{"formula": "rhombohedral strontium nickel copper germanide SrNiCuGe", "sg": "#160", "xc": "r2SCAN meta-GGA", "mean Bader basin volume V_Bader of Sr [Å3]": 20.6, "mean Bader basin volume V_Bader of Ni [Å3]": 17.6, "mean Bader basin volume V_Bader of Cu [Å3]": 17.5, "mean Bader basin volume V_Bader of Ge [Å3]": 23.0}
{"formula": "monoclinic Mg₄InGa intermetallic", "sg": "#12", "xc": "r2SCAN meta-GGA", "mean Bader basin volume V_Bader of Mg [Å3]": 9.4, "mean Bader basin volume V_Bader of In [Å3]": 46.7, "mean Bader basin volume V_Bader of Ga [Å3]": 42.8}
{"formula": "monoclinic Sr₂In₂Sn intermetallic", "sg": "#12", "xc": "r2SCAN meta-GGA", "mean Bader basin volume V_Bader of Sr [Å3]": 22.8, "mean Bader basin volume V_Bader of In [Å3]": 40.5, "mean Bader basin volume V_Bader of Sn [Å3]": 41.4}
{"formula": "monoclinic thallium bismuth tin telluride Tl₃BiSn₂Te₆", "sg": "#12", "xc": "r2SCAN+rVV10", "mean Bader basin volume V_Bader of Tl [Å3]": 30.3, "mean Bader basin volume V_Bader of Bi [Å3]": 26.9, "mean Bader basin volume V_Bader of Sn [Å3]": 23.9, "mean Bader basin volume V_Bader of Te [Å3]": 38.4}
{"formula": "K3NaTl4Br8", "sg": "R-3m", "xc": "r2SCAN+rVV10", "mean Bader basin volume V_Bader of K [Å3]": 21.2, "mean Bader basin volume V_Bader of Na [Å3]": 10.8, "mean Bader basin volume V_Bader of Tl [Å3]": 33.2, "mean Bader basin volume V_Bader of Br [Å3]": 42.9}
{"formula": "tetragonal AgInGeS₄", "sg": "#82", "xc": "r2SCAN meta-GGA", "mean Bader basin volume V_Bader of Ag [Å3]": 22.1, "mean Bader basin volume V_Bader of In [Å3]": 18.6, "mean Bader basin volume V_Bader of Ge [Å3]": 13.1, "mean Bader basin volume V_Bader of S [Å3]": 27.7}
{"formula": "trigonal KVTeO₆", "sg": "#163", "xc": "r2SCAN meta-GGA", "mean Bader basin volume V_Bader of K [Å3]": 20.7, "mean Bader basin volume V_Bader of V [Å3]": 6.3, "mean Bader basin volume V_Bader of Te [Å3]": 8.8, "mean Bader basin volume V_Bader of O [Å3]": 15.8}
{"formula": "monoclinic cesium iron oxide Cs₃FeO₃", "sg": "#14", "xc": "r2SCAN+U", "mean Bader basin volume V_Bader of Cs [Å3]": 34.1, "mean Bader basin volume V_Bader of Fe [Å3]": 10.3, "mean Bader basin volume V_Bader of O [Å3]": 18.2}
{"formula": "orthorhombic Co₂PdPt intermetallic", "sg": "#65", "xc": "r2SCAN meta-GGA", "mean Bader basin volume V_Bader of Co [Å3]": 10.5, "mean Bader basin volume V_Bader of Pd [Å3]": 15.0, "mean Bader basin volume V_Bader of Pt [Å3]": 17.0}
{"formula": "monoclinic C₈H₁₂MnN₁₀O₂", "sg": "#9", "xc": "r2SCAN+rVV10", "mean Bader basin volume V_Bader of Mn [Å3]": 10.5, "mean Bader basin volume V_Bader of C [Å3]": 7.4, "mean Bader basin volume V_Bader of O [Å3]": 16.9, "mean Bader basin volume V_Bader of N [Å3]": 13.4, "mean Bader basin volume V_Bader of H [Å3]": 6.2}
{"formula": "triclinic C₁₆H₁₂Cl₄CuN₂O₅", "sg": "#2", "xc": "r2SCAN+rVV10", "mean Bader basin volume V_Bader of N [Å3]": 12.9, "mean Bader basin volume V_Bader of H [Å3]": 5.1, "mean Bader basin volume V_Bader of Cu [Å3]": 10.4, "mean Bader basin volume V_Bader of C [Å3]": 9.2, "mean Bader basin volume V_Bader of O [Å3]": 16.5, "mean Bader basin volume V_Bader of Cl [Å3]": 28.5}
{"formula": "SrNi2Ga3", "sg": "Cmcm", "xc": "r2SCAN meta-GGA", "mean Bader basin volume V_Bader of Sr [Å3]": 18.9, "mean Bader basin volume V_Bader of Ni [Å3]": 14.9, "mean Bader basin volume V_Bader of Ga [Å3]": 17.6}
{"formula": "monoclinic lanthanum cobalt silicide La₃Co₂Si₃", "sg": "#11", "xc": "r2SCAN meta-GGA", "mean Bader basin volume V_Bader of La [Å3]": 23.8, "mean Bader basin volume V_Bader of Co [Å3]": 16.5, "mean Bader basin volume V_Bader of Si [Å3]": 22.2}
{"formula": "monoclinic bismuth gallium selenide BiGaSe₃", "sg": "#11", "xc": "r2SCAN+rVV10", "mean Bader basin volume V_Bader of Bi [Å3]": 25.4, "mean Bader basin volume V_Bader of Ga [Å3]": 14.8, "mean Bader basin volume V_Bader of Se [Å3]": 35.8}
{"formula": "Ba3Sn2S7", "sg": "P21/c", "xc": "r2SCAN+rVV10", "mean Bader basin volume V_Bader of Ba [Å3]": 27.3, "mean Bader basin volume V_Bader of Sn [Å3]": 17.5, "mean Bader basin volume V_Bader of S [Å3]": 32.6}
{"formula": "cubic Co₃O₄", "xc": "r2SCAN+U", "mean Bader basin volume V_Bader of Co [Å3]": 8.3, "mean Bader basin volume V_Bader of O [Å3]": 10.3}
{"formula": "monoclinic cobalt titanium oxide CoTi₂O₅", "sg": "#15", "xc": "r2SCAN+U", "mean Bader basin volume V_Bader of Co [Å3]": 9.1, "mean Bader basin volume V_Bader of Ti [Å3]": 7.0, "mean Bader basin volume V_Bader of O [Å3]": 12.4}
{"formula": "tetragonal Ni₄Rh₄Ga intermetallic", "sg": "#139", "xc": "r2SCAN meta-GGA", "mean Bader basin volume V_Bader of Ni [Å3]": 10.8, "mean Bader basin volume V_Bader of Rh [Å3]": 14.4, "mean Bader basin volume V_Bader of Ga [Å3]": 11.0}
{"formula": "RbNp(SO4)2", "sg": "P21/c", "xc": "r2SCAN+U", "mean Bader basin volume V_Bader of Rb [Å3]": 25.8, "mean Bader basin volume V_Bader of Np [Å3]": 18.1, "mean Bader basin volume V_Bader of S [Å3]": 3.4, "mean Bader basin volume V_Bader of O [Å3]": 15.3}
{"formula": "tetragonal praseodymium silver germanide PrAg₂Ge₂", "sg": "#139", "xc": "r2SCAN meta-GGA", "mean Bader basin volume V_Bader of Pr [Å3]": 21.7, "mean Bader basin volume V_Bader of Ag [Å3]": 19.7, "mean Bader basin volume V_Bader of Ge [Å3]": 20.7}
{"formula": "tetragonal lanthanum platinum gallium germanide La₂Pt₃GaGe₄", "sg": "#115", "xc": "r2SCAN meta-GGA", "mean Bader basin volume V_Bader of La [Å3]": 21.4, "mean Bader basin volume V_Bader of Pt [Å3]": 23.5, "mean Bader basin volume V_Bader of Ga [Å3]": 16.8, "mean Bader basin volume V_Bader of Ge [Å3]": 16.6}
{"formula": "Y2MgPt4Zn3", "sg": "P-4m2", "xc": "r2SCAN meta-GGA", "mean Bader basin volume V_Bader of Y [Å3]": 15.6, "mean Bader basin volume V_Bader of Mg [Å3]": 5.8, "mean Bader basin volume V_Bader of Pt [Å3]": 26.0, "mean Bader basin volume V_Bader of Zn [Å3]": 14.2}
{"formula": "rhombohedral Sc₄Pt₃Ga intermetallic", "sg": "#166", "xc": "r2SCAN meta-GGA", "mean Bader basin volume V_Bader of Sc [Å3]": 10.5, "mean Bader basin volume V_Bader of Pt [Å3]": 27.1, "mean Bader basin volume V_Bader of Ga [Å3]": 20.7}
{"formula": "Y2Co3NiGe4", "sg": "P-4m2", "xc": "r2SCAN meta-GGA", "mean Bader basin volume V_Bader of Y [Å3]": 14.8, "mean Bader basin volume V_Bader of Co [Å3]": 14.4, "mean Bader basin volume V_Bader of Ni [Å3]": 14.3, "mean Bader basin volume V_Bader of Ge [Å3]": 17.4}